Calculated properties

## Au7GaBi2 in P-4m2
DFT-r2SCAN results
interband part of Im ε(ω) at a photon energy of 0.5 eV: 132
interband part of Im ε(ω) at a photon energy of 0.75 eV: 85
interband part of Im ε(ω) at a photon energy of 1 eV: 65
interband part of Im ε(ω) at a photon energy of 1.25 eV: 45
interband part of Im ε(ω) at a photon energy of 1.5 eV: 33
interband part of Im ε(ω) at a photon energy of 2 eV: 19

## La$_{3}$Ir$_{4}$Sn$_{4}$ in I-43m
DFT-r2SCAN results
interband part of Im ε(ω) at a photon energy of 3 eV: 16
interband part of Im ε(ω) at a photon energy of 5 eV: 9.2

## Hf$_{4}$Rh$_{3}$Zn in I4/mmm
DFT-r2SCAN results
interband part of Im ε(ω) at a photon energy of 0.5 eV: 75
interband part of Im ε(ω) at a photon energy of 0.75 eV: 51
interband part of Im ε(ω) at a photon energy of 1 eV: 46
interband part of Im ε(ω) at a photon energy of 1.25 eV: 31
interband part of Im ε(ω) at a photon energy of 1.5 eV: 21
interband part of Im ε(ω) at a photon energy of 2 eV: 12

## Rh4Pt5Zn in P4/mmm
DFT-r2SCAN results
interband part of Im ε(ω) at a photon energy of 0.5 eV: 220
interband part of Im ε(ω) at a photon energy of 0.75 eV: 111
interband part of Im ε(ω) at a photon energy of 1 eV: 61
interband part of Im ε(ω) at a photon energy of 1.25 eV: 45
interband part of Im ε(ω) at a photon energy of 1.5 eV: 35
interband part of Im ε(ω) at a photon energy of 2 eV: 24

## Y$_{8}$NTe$_{4}$S$_{3}$ in R-3m
DFT-r2SCAN results
interband part of Im ε(ω) at a photon energy of 3 eV: 5.7
interband part of Im ε(ω) at a photon energy of 5 eV: 7.6

## Pd$_{4}$Au$_{3}$Zn$_{2}$ in C2/m
DFT-r2SCAN results
interband part of Im ε(ω) at a photon energy of 3 eV: 10
interband part of Im ε(ω) at a photon energy of 5 eV: 5.3

## Ca$_{2}$ZnAl$_{2}$ in Immm
DFT-r2SCAN results
interband part of Im ε(ω) at a photon energy of 0.5 eV: 20
interband part of Im ε(ω) at a photon energy of 0.75 eV: 24
interband part of Im ε(ω) at a photon energy of 1 eV: 34
interband part of Im ε(ω) at a photon energy of 1.25 eV: 40
interband part of Im ε(ω) at a photon energy of 1.5 eV: 21
interband part of Im ε(ω) at a photon energy of 2 eV: 15

## CaAu$_{5}$Al in I-4m2
DFT-r2SCAN results
interband part of Im ε(ω) at a photon energy of 3 eV: 8.3
interband part of Im ε(ω) at a photon energy of 5 eV: 5.4

## Y2Ru3Ga in P63/mmc
DFT-r2SCAN results
interband part of Im ε(ω) at a photon energy of 0.5 eV: 81
interband part of Im ε(ω) at a photon energy of 0.75 eV: 58
interband part of Im ε(ω) at a photon energy of 1 eV: 49
interband part of Im ε(ω) at a photon energy of 1.25 eV: 41
interband part of Im ε(ω) at a photon energy of 1.5 eV: 34
interband part of Im ε(ω) at a photon energy of 2 eV: 24

## Rh3In2Se2 in R-3m
DFT-r2SCAN results
interband part of Im ε(ω) at a photon energy of 0.5 eV: 12
interband part of Im ε(ω) at a photon energy of 0.75 eV: 13
interband part of Im ε(ω) at a photon energy of 1 eV: 25
interband part of Im ε(ω) at a photon energy of 1.25 eV: 26
interband part of Im ε(ω) at a photon energy of 1.5 eV: 27
interband part of Im ε(ω) at a photon energy of 2 eV: 14

## Y$_{5}$Te$_{3}$ in P6$_{3}$/mcm
r2SCAN+rVV10 results
interband part of Im ε(ω) at a photon energy of 3 eV: 6.9
interband part of Im ε(ω) at a photon energy of 5 eV: 8.8

## La$_{2}$PtCuSi$_{4}$ in Amm2
DFT-r2SCAN results
interband part of Im ε(ω) at a photon energy of 0.5 eV: 73
interband part of Im ε(ω) at a photon energy of 0.75 eV: 44
interband part of Im ε(ω) at a photon energy of 1 eV: 34
interband part of Im ε(ω) at a photon energy of 1.25 eV: 29
interband part of Im ε(ω) at a photon energy of 1.5 eV: 25
interband part of Im ε(ω) at a photon energy of 2 eV: 17